First-principles data

Calculations on PdSnSe2 (No. 31) with r²SCAN+rVV10 yield a shear modulus of 32 GPa and a Young's modulus of 84 GPa. Calculations on Tb2Zr2O7 (Fd-3m) with DFT (r2SCAN) yield a shear modulus of 98 GPa and a Young's modulus of 250 GPa. Calculations on Hf2CoAl8 (No. 123) with DFT (r2SCAN) yield a shear modulus of 81 GPa and a Young's modulus of 199 GPa. Calculations on Ag2ZnGeTe4 (No. 121) with DFT (r2SCAN) yield a shear modulus of 16 GPa and a Young's modulus of 43 GPa. Calculations on K3YSi2O7 (P63/mcm) with DFT (r2SCAN) yield a shear modulus of 50 GPa and a Young's modulus of 128 GPa. Calculations on Fe4AlGe (No. 12) with r²SCAN+rVV10 yield a shear modulus of 73 GPa and a Young's modulus of 190 GPa. With DFT (r2SCAN), we obtain for Ti6Ga2N (No. 123) a shear modulus of 52 GPa and a Young's modulus of 140 GPa. Calculations on LiMg3Rh2 (Fd-3m) with DFT (r2SCAN) yield a shear modulus of 41 GPa and a Young's modulus of 105 GPa. Calculations on Ag2CdSnTe2Se2 (P1) with DFT (r2SCAN) yield a shear modulus of 13 GPa and a Young's modulus of 36 GPa. With DFT (r2SCAN), we obtain for CaRhIn2 (No. 62) a shear modulus of 33 GPa and a Young's modulus of 86 GPa. Calculations on Pb4SnS5 (No. 139) with r²SCAN+rVV10 yield a shear modulus of 32 GPa and a Young's modulus of 82 GPa. With r²SCAN+rVV10, we obtain for CdZn7Se8 (No. 216) a shear modulus of 27 GPa and a Young's modulus of 70 GPa.